Task: estimate the DFT-LDA result for orthorhombic ZrWSi4 [F222].
Answer: density 7.376 g/cm³, mean distance to the nearest neighbour 2.538 Å, lattice constant a 4.791 Å, lattice constant b 8.448 Å, lattice constant c 8.619 Å and mean distance from the Zr site to its 14 nearest neighbours 2.867 Å

Task: estimate the GGA-PBE result for τ-boride Hf2Co21B6.
Answer: density 9.332 g/cm³, mean distance to the nearest neighbour 2.132 Å, lattice constant a 10.57 Å and mean distance from the Hf site to its 4 nearest neighbours 2.485 Å
When Hf2Co21B6 (Fm-3m) is measured, a = 10.574 Å (Cr23C6 type (tau)).

Task: estimate the PBE+D3(BJ) result for monoclinic SnPtS2Se2 [C2/m].
Answer: density 6.982 g/cm³, mean distance to the nearest neighbour 2.470 Å, lattice constant a 12.24 Å, lattice constant b 3.732 Å, lattice constant c 6.417 Å and β of the conventional cell 119.6 °

Task: estimate the GGA-PBEsol result for tetragonal lanthanum zinc titanate [P4/mmm].
Answer: density 6.727 g/cm³, mean distance to the nearest neighbour 2.073 Å, lattice constant a 3.895 Å, lattice constant c 7.926 Å and mean distance from the Ti site to its 6 nearest neighbours 1.932 Å

Q: What does GGA-PBEsol give for cubic BaZrO3 [Pm-3m] (+1.2% uniaxial strain along [001])?
A: The density is 6.196 g/cm³, the mean distance to the nearest neighbour is 2.269 Å, the shortest distance from Zr to its first shell of neighbours is 2.090 Å, the longest distance from Zr to its first shell of neighbours is 2.120 Å and the mean transverse strain is -0.241 %.
When unstrained BaZrO3 (cubic, Pm-3m) is measured, the density is 6.26 g/cm³ (theoretical (X-ray) density).

Task: estimate the GGA-PBE result for CsCl-type LaZn.
Answer: density 6.364 g/cm³, mean distance to the nearest neighbour 3.259 Å, lattice constant a 3.763 Å and mean distance from the La site to its 8 nearest neighbours 3.259 Å
Experiment gives it a = 3.75 Å (B2 (CsCl type)).

Q: What does GGA-PBEsol give for tetragonal ZnHgSTe [P4/mmm]?
A: The density is 8.000 g/cm³, the mean distance to the nearest neighbour is 2.728 Å, the lattice constant a is 4.024 Å, the lattice constant c is 5.455 Å and the mean distance from the Zn site to its 6 nearest neighbours is 2.806 Å.

Task: estimate the GGA-PBE result for tetragonal Sn2ZrTiO6 [P4mm].
Answer: density 5.494 g/cm³, mean distance to the nearest neighbour 2.032 Å, lattice constant a 3.937 Å and mean distance from the Sn site to its 4 nearest neighbours 2.408 Å

Task: estimate the r2SCAN meta-GGA result for rhombohedral MnV2RuO6 [R3].
Answer: density 5.793 g/cm³, mean distance to the nearest neighbour 1.961 Å, lattice constant a 5.019 Å, lattice constant c 13.95 Å and mean distance from the Mn site to its 6 nearest neighbours 2.051 Å